DFT results

Task: estimate the transition-state theory on ωB97M-V//r2SCAN+rVV10 result for the reaction [C5H7O2]* + HfCpCl3 → Cl* + [C5H7O2]Hf(C5H5)Cl2 (HfCpCl3 = trichloro(cyclopentadienyl)hafnium) at a full inhibitor layer of acetylacetone (enol) (bound by Hacac + NH2* → C5H7O2* + NH3; 3.4 per nm²) on non-crystalline Si<sub>3</sub>N<sub>4</sub> with 4.3 surface NH<sub>2</sub> and 4.3 surface NH per square nanometer (1.16 nm² cell, gas at 10 Pa) (remark: not checked against measurements; from a constrained structure, not a true saddle; its edge-sharing tetrahedra may be unusually reactive; one patch of a glass that a learned potential made; the slab has a lower form; with estimated vibrations).
Answer: Arrhenius activation energy of the reaction from the adsorbed state (250 °C) 4.30 eV, log10 of the rate constant of the reaction from the adsorbed state in s⁻¹ (250 °C) -28.3 and log10 of the reaction probability per collision (250 °C) -37.9

Task: estimate the transition-state theory on ωB97M-V//r2SCAN+rVV10 result for the reaction OH* + aniline → NHPh* + H2O on a-Al<sub>2</sub>O<sub>3</sub> with a surface OH coverage of 7.2 per nm² (1.11 nm² cell, gas at 10 Pa) (remark: r2SCAN+rVV10 missed its lab check on sticking probabilities; one patch of a glass that a learned potential made; the slab has a lower form).
Answer: Arrhenius activation energy of the reaction from the adsorbed state (250 °C) 1.62 eV, log10 of the rate constant of the reaction from the adsorbed state in s⁻¹ (250 °C) -3.0, log10 of the reverse rate constant in s⁻¹ (250 °C) 7.7 and log10 of the reaction probability per collision (250 °C) -7.5

Task: estimate the transition-state theory on rev-vdW-DF2//r2SCAN+rVV10 result for the reaction O-H* + HfCp(NMe2)3 → O-Hf(C5H5)(NMe2)2* + HNMe2 (HfCp(NMe2)3 = (cyclopentadienyl)tris(dimethylamido)hafnium) at a full inhibitor layer of acetylacetone (enol) (bound by Hacac + OH* → C5H7O2* + H2O; 3.3 per nm²), less one molecule per cell, on a-HfO<sub>2</sub> with a surface OH coverage of 6.7 per nm² (1.19 nm² cell, gas at 10 Pa) (remark: not checked against measurements; a surface atom is drawn up, over an unknown barrier; an unconfirmed saddle; one patch of a glass that a learned potential made; with estimated vibrations).
Answer: Arrhenius activation energy of the reaction from the adsorbed state (250 °C) 1.45 eV, log10 of the rate constant of the reaction from the adsorbed state in s⁻¹ (250 °C) -3.4, log10 of the reverse rate constant in s⁻¹ (250 °C) 11.5 and log10 of the reaction probability per collision (250 °C) -17.4

Q: What does transition-state theory on optB88-vdW//r2SCAN+rVV10 give for the reaction AcOH → C2H3O* + O* + H* (in which further bonds part too; AcOH = acetic acid) on bare Mo(110) surface (1.12 nm² cell, gas at 10 Pa) (remark: r2SCAN+rVV10 missed its lab check on sticking probabilities; the adsorbed molecule has a nearly broken bond)?
A: The Arrhenius activation energy of the reaction from the adsorbed state (250 °C) is 0.37 eV and the log10 of the rate constant of the reaction from the adsorbed state in s⁻¹ (250 °C) is 9.6.

Q: What does transition-state theory on HSE06-D3(BJ)//r2SCAN+rVV10 give for the reaction O-H* + HfCl4 → O-HfCl3* + HCl at a full inhibitor layer of (dimethylamino)trimethylsilane (bound by SiMe3(NMe2) + H* → SiC3H9* + C2H7N; 3.9 per nm²), less one molecule per cell, on a-Ta<sub>2</sub>O<sub>5</sub> with a surface OH coverage of 4.7 per nm² (1.27 nm² cell, gas at 10 Pa) (remark: not checked against measurements; one patch of a glass that a learned potential made; the slab has a lower form; with estimated vibrations)?
A: The Arrhenius activation energy of the reaction from the adsorbed state (250 °C) is 1.02 eV, the log10 of the rate constant of the reaction from the adsorbed state in s⁻¹ (250 °C) is 3.3, the log10 of the reverse rate constant in s⁻¹ (250 °C) is 11.7 and the log10 of the reaction probability per collision (250 °C) is -4.8.

Q: What does transition-state theory on HSE06-D3(BJ)//r2SCAN+rVV10 give for the reaction [C2H2N3]* + HfCp(NMe2)3 → NMe2* + [C2H2N3]Hf(C5H5)(NMe2)2 (HfCp(NMe2)3 = (cyclopentadienyl)tris(dimethylamido)hafnium) at a full inhibitor layer of 1,2,4-triazole (bound by triazole + OH* → C2H2N3* + H2O; 3.4 per nm²) on a-SiO<sub>2</sub> with a surface OH coverage of 4.1 per nm² (1.45 nm² cell, gas at 10 Pa) (remark: not checked against measurements; a higher saddle may lie on the way; an unconfirmed saddle; one patch of a glass that a learned potential made; the slab has a lower form; with estimated vibrations)?
A: The Arrhenius activation energy of the reaction from the adsorbed state (250 °C) is 0.44 eV, the log10 of the rate constant of the reaction from the adsorbed state in s⁻¹ (250 °C) is 6.9 and the log10 of the reaction probability per collision (250 °C) is -4.7.

Task: estimate the transition-state theory on r2SCAN+rVV10 result for the reaction Ru(EtCp)2 → C14H17Ru* + H* (by C-H scission; Ru(EtCp)2 = bis(ethylcyclopentadienyl)ruthenium) at a full inhibitor layer of butanoic acid (bound by nPrCOOH → C4H7O2* + ½ H2; 6.3 per nm²) on bare Ru(0001) (1.57 nm² cell, gas at 10 Pa) (remark: not checked against measurements; a structure isn't fully relaxed; from a constrained structure, not a true saddle; the inhibitors move aside, over an unknown barrier; with estimated vibrations).
Answer: Arrhenius activation energy of the reaction from the adsorbed state (250 °C) 3.97 eV, log10 of the prefactor of the reaction from the adsorbed state in s⁻¹ (250 °C) 12.8, log10 of the rate constant of the reaction from the adsorbed state in s⁻¹ (250 °C) -25.4 and log10 of the reaction probability per collision (250 °C) -39.5

Q: What does transition-state theory on r2SCAN+rVV10 give for the reaction Ru(tmm)(CO)3 → Ru(tmm)(CO)2* + CO (Ru(tmm)(CO)3 = tricarbonyl(trimethylenemethane)ruthenium) at a full inhibitor layer of (dimethylamino)trimethylsilane (bound by SiMe3(NMe2) + H* → SiC3H9* + C2H7N; 3.0 per nm²) on hydroxylated ZrO<sub>2</sub>(-111) in the monoclinic phase, with 4.5 bridging OH/nm² (1.33 nm² cell, gas at 10 Pa) (remark: not checked against measurements; from a constrained structure, not a true saddle; with estimated vibrations)?
A: The Arrhenius activation energy of the reaction from the adsorbed state (250 °C) is 3.93 eV, the log10 of the prefactor of the reaction from the adsorbed state in s⁻¹ (250 °C) is 12.9, the log10 of the rate constant of the reaction from the adsorbed state in s⁻¹ (250 °C) is -25.0 and the log10 of the reaction probability per collision (250 °C) is -39.3.

Task: estimate the transition-state theory on rev-vdW-DF2//r2SCAN+rVV10 result for the reaction [C4H7O]* + Hf(NMe2)4 → NMe2* + [C4H7O]Hf(NMe2)3* (Hf(NMe2)4 = tetrakis(dimethylamido)hafnium) at a full inhibitor layer of butanal (bound by butanal → C4H7O* + ½ H2; 5.6 per nm²) on bare TiN(100) slab (1.78 nm² cell, gas at 10 Pa) (remark: not checked against measurements; from a constrained structure, not a true saddle; with estimated vibrations).
Answer: Arrhenius activation energy of the reaction from the adsorbed state (250 °C) 3.89 eV, log10 of the rate constant of the reaction from the adsorbed state in s⁻¹ (250 °C) -29.7 and log10 of the reaction probability per collision (250 °C) -44.1

Q: What does transition-state theory on rev-vdW-DF2//r2SCAN+rVV10 give for the reaction [C2H5O]* + Hf(MeCp)2Me(OMe) → Me* + [C2H5O]Hf(MeCp)2(OMe) (Hf(MeCp)2Me(OMe) = methoxo(methyl)bis(methylcyclopentadienyl)hafnium) at a full inhibitor layer of ethanol (bound by EtOH → C2H5O* + ½ H2; 4.7 per nm²), less one molecule per cell, on bare Cu(111) surface (1.48 nm² cell, gas at 10 Pa) (remark: not checked against measurements; a higher saddle may lie on the way; an unconfirmed saddle; with estimated vibrations)?
A: The Arrhenius activation energy of the reaction from the adsorbed state (250 °C) is 1.06 eV, the log10 of the rate constant of the reaction from the adsorbed state in s⁻¹ (250 °C) is 1.4, the log10 of the reverse rate constant in s⁻¹ (250 °C) is -3.2 and the log10 of the reaction probability per collision (250 °C) is -10.9.

Q: What does transition-state theory on optB88-vdW//r2SCAN+rVV10 give for the reaction HfI4 → HfI3* + I* at a full inhibitor layer of pyridine (bound by pyridine → C5H4N* + ½ H2; 4.7 per nm²), less one molecule per cell, on bare W(110) surface (1.48 nm² cell, gas at 10 Pa) (remark: not checked against measurements; from a constrained structure, not a true saddle; the inhibitors move aside, over an unknown barrier; the rate leaves out the wait in a deeper state, so may be far too fast; the top may be a constrained point on the way into the layer; with estimated vibrations)?
A: The Arrhenius activation energy of the reaction from the adsorbed state (250 °C) is 0.30 eV, the log10 of the rate constant of the reaction from the adsorbed state in s⁻¹ (250 °C) is 9.4, the log10 of the reverse rate constant in s⁻¹ (250 °C) is 0.5 and the log10 of the reaction probability per collision (250 °C) is -0.6.

Task: estimate the transition-state theory on r2SCAN+rVV10 result for the reaction Hf(NMe2)4 → HfC8H24N4(H2)* (in which the surface's O-H bond parts, with what it took from the surface in brackets; Hf(NMe2)4 = tetrakis(dimethylamido)hafnium) at a full inhibitor layer of (dimethylamino)trimethylsilane (bound by SiMe3(NMe2) + H* → SiC3H9* + C2H7N; 2.7 per nm²), less one molecule per cell, on amorphous WO3 with 4.1 OH per nm² (a model of tungsten's native oxide) (1.46 nm² cell, gas at 10 Pa) (remark: not checked against measurements; an unconfirmed saddle; one patch of a glass that a learned potential made; with estimated vibrations).
Answer: Arrhenius activation energy of the reaction from the adsorbed state (250 °C) 0.95 eV, log10 of the prefactor of the reaction from the adsorbed state in s⁻¹ (250 °C) 9.6, log10 of the rate constant of the reaction from the adsorbed state in s⁻¹ (250 °C) 0.4, log10 of the reverse rate constant in s⁻¹ (250 °C) 4.7 and log10 of the forward rate per site in s⁻¹, ignoring the reverse reaction (250 °C) -8.3

Task: estimate the transition-state theory on r2SCAN+rVV10 result for the reaction SiCl4 → SiCl3* + Cl* on Si(100)-p(2×2) (bare surface, buckled dimers) (1.18 nm² cell, gas at 10 Pa) (remark: this method missed its lab check on sticking probabilities; a lower path may exist; the path was followed in a higher electronic state; with estimated vibrations).
Answer: Arrhenius activation energy of the reaction from the adsorbed state (250 °C) 0.39 eV, log10 of the prefactor of the reaction from the adsorbed state in s⁻¹ (250 °C) 12.6, log10 of the rate constant of the reaction from the adsorbed state in s⁻¹ (250 °C) 8.8, log10 of the reverse rate constant in s⁻¹ (250 °C) -10.1 and log10 of the reaction probability per collision (250 °C) -3.8

Q: What does transition-state theory on r2SCAN+rVV10 give for the reaction C2H3O2* + H2O → AcOH + OH* at a full inhibitor layer of acetic acid (bound by AcOH + OH* → C2H3O2* + H2O; 5.6 per nm²) on OH-covered Cu<sub>2</sub>O(100) (5.6 bridging OH per nm²), a model for native Cu oxide (1.43 nm² cell, gas at 10 Pa) (remark: this method missed its lab check on layers' densities and losses; the reference surface relaxed to a lower form; the top comes before the co-reactant splits)?
A: The Arrhenius activation energy of the reaction from the adsorbed state (250 °C) is 0.79 eV, the log10 of the prefactor of the reaction from the adsorbed state in s⁻¹ (250 °C) is 12.4, the log10 of the rate constant of the reaction from the adsorbed state in s⁻¹ (250 °C) is 4.8, the log10 of the reverse rate constant in s⁻¹ (250 °C) is 4.0 and the log10 of the reaction probability per collision (250 °C) is -8.1.